We ran r2SCAN+rVV10 on TlRhF6 (C2/m) and found that its m_e* (3° from [10−1]) is 0.52 m₀, its effective electron mass in the b direction is 1.4 m₀ and its m_e* (4° from [101]) is 7.4 m₀. When CaPb2SnCl8 (P2/m) is calculated with r2SCAN+rVV10, the effective electron mass in the b direction is 0.42 m₀, the electron effective mass at 16° from the c axis is 0.98 m₀ and the effective mass of conduction electrons along a direction inclined 16° to the reciprocal lattice vector a* is 3.7 m₀. We ran r2SCAN+rVV10 on RaSrBiAt (R3m) and found that its electron effective mass in the ab plane is 0.15 m₀ and its m_e*[001] is 0.21 m₀. When CuPO4 (C2/c) is calculated with r2SCAN, the effective electron mass in the b direction is 2.9 m₀, the m_e*[001] is 2.9 m₀ and the m_e* (⊥ bc) is 30 m₀. We ran r2SCAN+rVV10 on Cs2Ho2PuS6 (C2/m) and found that its electron effective mass along the a axis is 20 m₀ and its effective electron mass in the b direction is 44 m₀. We ran r2SCAN on Cs3Li2PbF9 (P-3m1) and found that its electron effective mass in the ab plane is 1.3 m₀ and its m_e*[001] is 2.9 m₀. When C13H14BrNO3 (C2) is calculated with r2SCAN+rVV10, the effective electron mass in the b direction is 2.1 m₀, the electron effective mass at 3° from the c axis is 2.8 m₀ and the effective mass of conduction electrons along a direction inclined 3° to the reciprocal lattice vector a* is 32 m₀. We ran r2SCAN+rVV10 on C8H16MnN6O8 (P21/c) and found that its electron effective mass along a direction 4° from [100] is 21 m₀. When Ca6EuO(PO4)4 (R-3m) is calculated with r2SCAN, the electron effective mass in the ab plane is 0.67 m₀ and the m_e*[001] is 0.56 m₀. When BrCl (bromine monochloride) (Cmcm) is calculated with r2SCAN+rVV10, the m_e*[001] is 1.1 m₀, the effective electron mass in the b direction is 1.8 m₀ and the electron effective mass along the a axis is 7.1 m₀. When CsUNbO6 (P2_1/c) is calculated with r2SCAN, the effective electron mass in the b direction is 18 m₀ and the m_e*[001] is 27 m₀. When FeCl2 (C2/m) is calculated with r2SCAN+U+rVV10, the effective electron mass in the b direction is 0.84 m₀ and the electron effective mass along the a axis is 5.9 m₀.